r2SCAN+rVV10 run on polar orthorhombic (Pca21) HfO2 with Ca on 3.12% of the cation sites and compensating vacancies on 1.56% of the O sites, (111) film at -3% biaxial strain, one quasi-random Hf31CaO63 cell finished: cell volume divided by the number of cation sites = 32.16 Å^3, average anion off-centering along the polar direction, relative to the fluorite sites = 0.290 Å, in-plane film stress, averaged over the two in-plane directions (tensile > 0) = -13.2 GPa
RPBE//r2SCAN+rVV10 run on clean m-HfO₂(001), etch step *HfF2 + HF(g) → *HfF2-F + H (on 1 O) (HF splitting its H-F bond; once the site has reacted with 2 HF), 1.06 nm² surface cell (remark: not checked against measurements; other bonds change too; the surface is metastable, as it has a lower form) finished: energy of reaction ΔEr for the same dissociation to the most energetically favorable product found (referenced to separated reactants, bonding not necessarily as written) = -0.83 eV
DD-PBE0 run on interstitial H in a non-crystalline In-Ga-Zn mixed oxide (In:Ga:Zn = 3:1:1 by moles of metal) (remark: a learned potential made the glass; not checked against measurements; leaves out levels buried in the valence band; some of its traps are shallow in r2SCAN, and may ionise in a larger cell) finished: standard deviation over sites of the filled Kohn-Sham defect level (charge -1, as a hydroxyl beside two trapped electrons) = 0.40 eV
ωB97M-V/SMD//B3LYP-D4 run on aqueous cleavage of the Ge-Ge bond of GeH2(GeH3)-GeH3 (a cluster model of germanium) by water (helped by F⁻), adduct-free direct pathway, 1 M etchant, 3 added explicit waters (remark: this method missed its lab check; no saddle was found, so a constrained structure stands in for it) finished: G_TS1 − ΣG(isolated reactants) at 25 °C (forming Ge–O and breaking Ge–Ge with H transfer) = 145.4 kJ/mol
ωB97M(2)//PBE0-D3(BJ) run on gas-phase reaction ReCp(CO)2(py) → ReCp(CO)2 + pyridine, py: pyridine (remark: not checked against measurements) finished: bond strength as the dissociation enthalpy at T = 298 K = 199.4 kJ/mol
a collision-limit estimate on ωB97M(2)//PBE0-D3(BJ) run on the gas-phase reaction RhCp(CO)2 → RhCp(CO) + CO (remark: not checked against measurements; a ground state's spin is unsure) finished: upper bound on log10(k∞/s⁻¹) at 200 °C = -7.9, upper bound on log10(k∞/s⁻¹) at 300 °C = -3.4, upper bound on log10(k∞/s⁻¹) at 400 °C = -0.2
r2SCAN+rVV10 run on AlN(0001), with NH2 on three in four of the top Al atoms and NH3 on the rest, tetrakis(dimethylamido)molybdenum adsorbed, 1.00 nm² cell (remark: not checked against measurements; the polar slab has an unscreened field) finished: molecular adsorption energy (negative if bound) = -0.67 eV
PBEsol ΔSCF on HSE06 geometries run on SiO₂ on unstrained Si₀.₂₅Ge₀.₇₅(001), Ge atom (bonded to 1 H at 1.53 Å, 1 Si at 2.34 Å and 2 Ge at 2.46 to 2.48 Å; 0.5 Å into the Si0.25Ge0.75 from the interface) in a stack (remark: atoms' shifts narrowly missed their lab check; one small model of the interface; the alloy is an ordered stand-in) finished: EB − ⟨EB⟩ for Ge 2p (average taken inside the Si₀.₂₅Ge₀.₇₅) = 0.17 eV, initial-state shift ΔEB of the Ge 2p level relative to its mean in the interior of the Si₀.₂₅Ge₀.₇₅ = -0.08 eV, Ge 2p final-state shift vs. the mean BE inside the Si₀.₂₅Ge₀.₇₅ layer = 0.25 eV
RPBE run on lone Ir ad-atom on Ta(110) (remark: the same calculation in r2SCAN+rVV10 missed its lab check on metal adatoms) finished: energy change on adsorbing an isolated atom on the surface (negative if bound) = -7.631 eV
r2SCAN meta-GGA run on amorphous InGaZnO4 (cooled at 270 K/ps), O atom (bonded to 1 In, 1 Ga and 1 Zn; to 1 In, 2 Ga and 1 Zn without the defect; 3.01 Å from the defect) at interstitial H (charge +1; as a hydroxyl; nearest metals Zn at 2.2 Å, Ga at 2.4 Å, Zn at 2.6 Å, Zn at 2.7 Å and In at 2.7 Å) (remark: such values missed their lab check; a learned potential made the glass) finished: ¹⁷O C_Q = 3.40 MHz, EFG tensor asymmetry = 0.18
HSE06 hybrid DFT run on amorphous gallium zinc oxide (1:1 Ga:Zn) with one O replaced by N, O site with Ga–O = 1.91 Å and Zn–O = 1.98, 2.00, 2.02 Å before defect formation (remark: a learned potential made the glass; not checked against measurements, and a related check on crystals missed; a single hole may be bound too weakly; one site in one model) finished: defect correlation energy U_eff = -0.35 eV
a collision-limit estimate on PBE0-D3(BJ) run on the gas-phase reaction InBr3(NHMe2) → InBr3 + HNMe2 (remark: not checked against measurements) finished: upper bound on log10(k∞/s⁻¹) at 200 °C = 3.7, upper bound on log10(k∞/s⁻¹) at 300 °C = 6.3, upper bound on log10(k∞/s⁻¹) at 400 °C = 8.1
rev-vdW-DF2 run on InCl₃ adsorbed on clean cubic TaN(100) (distorted), associative (non-dissociative) adsorption at 0.65 nm⁻² (remark: the same calculation in r2SCAN+rVV10 missed its lab check; partly dissociated, with a bond stretched by over 18%; the thin slab distorts; counts from the monomer, though the vapour can be largely dimers; the surface is metastable, as it has a lower form; at best metastable, as a reacted form is lower in r2SCAN+rVV10) finished: binding energy to the surface (negative if bound) = -5.14 eV
LAK on r2SCAN geometries run on amorphous indium gallium zinc oxide with an atomic ratio of In:Ga:Zn = 1:2:1, Ga atom (neighbours O at 1.79, 1.87, 1.89 and 2.01 Å; nearest metal Zn at 2.77 Å; 2.5 Å from the defect) at an O vacancy (charge +2; the missing O was bonded to 3 Ga; nearest metals Ga at 2.5 Å, Ga at 2.7 Å, Ga at 3.3 Å, Zn at 3.3 Å and Zn at 3.4 Å) (remark: such values missed their lab check; a learned potential made the glass; includes a lasting rearrangement of the glass; the sign means little, as η is near 1) finished: quadrupole interaction constant C_Q of the ⁷¹Ga nucleus = -28.8 MHz, EFG tensor asymmetry = 0.91
r2SCAN + harmonic transition-state theory run on oxygen vacancy near the a-HfO₂/a-InGa₃Zn₂O₈ interface, 1.0 Å into the amorphous HfO2 from interface 1, total charge +2, reaction: H in the O vacancy + H on a nearby anion → the vacancy + H2 (remark: one path at one site in one model; the H2 is bound to the site; the reactants have a lower arrangement; only H's modes are counted, with one too many at the saddle; no tunnelling; not checked against measurements) finished: KIE (kH/kD) of the forward reaction at 125 °C = 1.9, KIE (kH/kD) of the forward reaction at 400 °C = 1.4
DFT (PBEsol) run on m-ZrO₂ (space group P21/c) with substitutional Gd at 3.12% and Ga at 3.12% of cation sites plus charge-compensating vacancies at 1.56% of O sites, 0 GPa, Zr₃₀GdGaO₆₃ quasirandom supercell, single configuration (remark: not checked against measurements) finished: mean high-frequency relative permittivity = 5.22